step CH₃CH₂I* → CH₂CH₂I* + H* on hfac-precovered Ru(0001) (1.3 hfac/nm²), 1.59 nm² cell, hfac: hexafluoroacetylacetonate | harmonic transition-state theory on RPBE//rev-vdW-DF2 (remark: may be too fast, as any rise to the separated fragments isn't counted; a reactant or product has no intact minimum; further bonds break past the saddle) | log10 of the forward rate constant in s⁻¹ (200 °C): 11.3 | log10 of the forward rate constant in s⁻¹ (300 °C): 11.7 | log10 of the forward rate constant in s⁻¹ (400 °C): 11.9
reaction CH* → C* + H* on Co/Si-terminated CoSi(100) precovered with 15.4 Si per nm², periodic surface cell of 1.17 square nanometres | harmonic transition-state theory on r2SCAN+rVV10//rev-vdW-DF2 (remark: the same calculation in rev-vdW-DF2 missed its lab check on clean surfaces' barriers; the slab's lower magnetic state isn't used) | log10 of the forward rate constant in s⁻¹ (200 °C): -8.7 | log10 of the forward rate constant in s⁻¹ (300 °C): -4.8 | log10 of the forward rate constant in s⁻¹ (400 °C): -2.1
the reaction CH3OH* → CH3O* + H* on Rh(211) precovered with 1.7 (MeCp) per nm², 1.78 nm² cell | harmonic transition-state theory on optB88-vdW//rev-vdW-DF2 (remark: the same calculation in rev-vdW-DF2 missed its lab check on clean surfaces' barriers; the layer has a lower arrangement that the search missed) | log10 of the forward rate constant in s⁻¹ (200 °C): 8.0 | log10 of the forward rate constant in s⁻¹ (300 °C): 8.9 | log10 of the forward rate constant in s⁻¹ (400 °C): 9.5 | log10 of the backward rate constant in s⁻¹ (300 °C, per site at unit coverages): 4.1
reaction Hf(HCl)CpNCl2* → HfCpNCl2* + HCl* on Hf/N-terminated HfN(100) | harmonic transition-state theory on RPBE//rev-vdW-DF2 (remark: an adsorbate's ring lies on the surface, and has nearly left its metal; freeing the products takes more than this barrier; only an estimate, as no saddle converged; a reactant or product has no intact minimum) | log10 of the forward rate constant in s⁻¹ (200 °C): 12.5 | log10 of the forward rate constant in s⁻¹ (300 °C): 12.4 | log10 of the forward rate constant in s⁻¹ (400 °C): 12.4
CH₃NCHCCH₂* → CH₂CCHNCH₂* + H* on Al/Cu-terminated θ-CuAl₂(101) | harmonic transition-state theory on rev-vdW-DF2 (remark: this method missed its lab check on barriers) | log10 of the forward rate constant in s⁻¹ (200 °C): 0.2 | log10 of the forward rate constant in s⁻¹ (300 °C): 2.3 | log10 of the forward rate constant in s⁻¹ (400 °C): 3.9 | log10 of the backward rate constant in s⁻¹ (300 °C, per site at unit coverages): 8.2
reaction Ir(hfac)(CO)2* → Ir(CO)2* + hfac* on Ir(211) precovered with 5.5 H per nm², 1.82 nm² cell, hfac: hexafluoroacetylacetonate | harmonic transition-state theory on r2SCAN+rVV10//rev-vdW-DF2 (remark: the same calculation in rev-vdW-DF2 missed its lab check on clean surfaces' barriers; may be too fast, as any rise to the separated fragments isn't counted) | log10 of the forward rate constant in s⁻¹ (200 °C): 9.3 | log10 of the forward rate constant in s⁻¹ (300 °C): 10.0 | log10 of the forward rate constant in s⁻¹ (400 °C): 10.5 | log10 of the reaction probability per collision from the gas (300 °C, if the layer doesn't block it): 0.0
dissociation of adsorbed (CH₃)₃CNH₂ into adsorbed CH₃C(CH₂)(CH₃)NH₂ and H on CH₂CHCH₂-precovered Mo(110) (2.7 CH₂CHCH₂ per nm²), periodic surface cell of 1.12 square nanometres | harmonic transition-state theory on rev-vdW-DF2 (remark: this method missed its lab check on clean surfaces' barriers; may be too fast, as any rise to the separated fragments isn't counted) | log10 of the forward rate constant in s⁻¹ (200 °C): 7.0 | log10 of the forward rate constant in s⁻¹ (300 °C): 7.9 | log10 of the forward rate constant in s⁻¹ (400 °C): 8.6
surface reaction Si₂H₆_ad → SiH₃SiH₂_ad + H_ad on Si-terminated WSi₂(112) (tetragonal phase) in the presence of 12.9 coadsorbed O per nm², periodic surface cell of 1.24 square nanometres | harmonic transition-state theory on rev-vdW-DF2 (remark: this method missed its lab check on clean surfaces' barriers; the surface itself rearranges; may include a further rebuilding of the surface) | log10 of the forward rate constant in s⁻¹ (200 °C): -0.8 | log10 of the forward rate constant in s⁻¹ (300 °C): 1.6 | log10 of the forward rate constant in s⁻¹ (400 °C): 3.3 | log10 of the backward rate constant in s⁻¹ (300 °C, per site at unit coverages): 0.2 | log10 of the reaction probability per collision from the gas (300 °C, if the layer doesn't block it): -9.8
the reaction Si3H8* → SiH3SiHSiH3* + H* on Si-terminated IrSi(011) (axes b < a < c) precovered with 5.1 F per nm², 1.57 nm² cell | harmonic transition-state theory on RPBE//rev-vdW-DF2 (remark: an adsorbed state may be short-lived; it may split as it lands; the saddle is mainly another motion than the bond's breaking; the reactant is unbound in this method, so this means little) | log10 of the forward rate constant in s⁻¹ (200 °C): 10.9 | log10 of the forward rate constant in s⁻¹ (300 °C): 11.2 | log10 of the forward rate constant in s⁻¹ (400 °C): 11.4
reaction Al(CH3CH(CH2)CH3)2(iPr-amd)* → Al(CH3CH(CH2)CH3)(iPr-amd)* + CH3CH(CH2)CH3* on Al-terminated NiAl(100), iPr-amd: N,N'-diisopropylacetamidinate | harmonic transition-state theory on RPBE//rev-vdW-DF2 (remark: the reactant is unbound in this method, so this means little) | log10 of the forward rate constant in s⁻¹ (200 °C): 8.3 | log10 of the forward rate constant in s⁻¹ (300 °C): 9.1 | log10 of the forward rate constant in s⁻¹ (400 °C): 9.7
H loss from CH₂CHCHCH₂* to give CH₂CHCHCH* and H* on the Si-terminated (101̄1) facet of hexagonal-phase MoSi₂ | harmonic transition-state theory on r2SCAN+rVV10//rev-vdW-DF2 (remark: the same calculation in rev-vdW-DF2 missed its lab check on barriers) | log10 of the forward rate constant in s⁻¹ (200 °C): 8.1 | log10 of the forward rate constant in s⁻¹ (300 °C): 8.8 | log10 of the forward rate constant in s⁻¹ (400 °C): 9.3 | log10 of the backward rate constant in s⁻¹ (300 °C, per site at unit coverages): 6.0 | log10 of the reaction probability per collision from the gas (300 °C): 0.0
the reaction SiH2Cl2* → SiH2Cl* + Cl* on Si-terminated NiSi2(111) precovered with 7.8 CO per nm², 1.15 nm² cell | harmonic transition-state theory on RPBE//rev-vdW-DF2 (remark: the surface itself rearranges; the layer rearranges into a lower form than its reference; an adsorbed state may be short-lived; the layer has a lower arrangement that the search missed; counts from the reactant's rearranged layer; the top may be too high, as its layer is in a higher form than the reactant's; the layer is metastable; the reactant is unbound in this method, so this means little) | log10 of the forward rate constant in s⁻¹ (200 °C): 4.0 | log10 of the forward rate constant in s⁻¹ (300 °C): 5.4 | log10 of the forward rate constant in s⁻¹ (400 °C): 6.3